compound; symmetry; functional; second-largest principal plasma energy ħω_p as a fraction of the largest; integrated solar absorptance A_sol of an optically flat surface [%]; daylight transmittance at a film thickness of 10 nm [%]; localized surface plasmon resonance quality factor −ε_1/ε_2 at 633 nm; reflectivity R(λ = 633 nm) [%]; difference in reflectivity between polarization directions at a wavelength of 633 nm [points]
tetragonal Ti₅In₂Sb; I4/mmm, no. 139; r2SCAN meta-GGA; 1; 43; 25; 0.09; 58; 3